1. ScFeCo2Sb2 (Pmn2_1), copper-on-cobalt substitution (next to 1 Fe, 4 Sb and 3 Sc), substitution level 1/8: PET-OMat-S (machine-learned potential) substitution energy 0.32 eV
2. Ta2Nb2CN (P3m1): r2SCAN+rVV10 theoretical band gap 0.00 eV
3. InGaAl2O6 (C2/c): SevenNet-l3i5+D3(BJ) (machine-learned potential) formation energy -2.34 eV/atom
4. FrLiMgTe2 (I-4m2): PBEsol (remark: without LO-TO splitting) highest zone-center phonon frequency 306 cm-1
5. Ba3SrTa2O9 (P-3m1), carbon-on-oxygen substitution (6-fold site), with 11.1% carbon: r2SCAN+rVV10 net spin moment of the cell 2 μB
6. Ag2TlAsS4 (I222): PET-MAD-S 1.6 (machine-learned potential) lowest optical phonon at the zone centre (negative if imaginary) 29.23 cm⁻¹
7. HfTa2Ge2 (P4/mbm), antimony-on-germanium substitution, substitution level 1/12: r2SCAN lattice constant a 7.014 Å, lattice constant c 3.531 Å, mean distance from the doped site to its 9 nearest neighbours 2.796 Å, change in volume per atom 1.716 %
8. CdHgZn6Se8 (Cm): PBEsol mean electron effective mass 0.06 m_e
9. Ir8Cu (100) (I4/mmm), film thickness 16.2 Å: HISS work function 4.68 eV
10. La6PAs5 (010) (C2/m), film thickness 12.9 Å: GAM ionization energy 3.39 eV
11. La6RhTe2 (P-62m), bromine-on-tellurium substitution, with 25% bromine: HSE06 density of states within about 0.4 eV of the Fermi level 0.746 states/eV per atom
12. Ca5NbN4F2 (Amm2), neutral Ca interstitial, 36-atom cell, from the pure elements: HSE06 (remark: doubtful: it includes the strain energy of another functional's geometry) formation energy 1.92 eV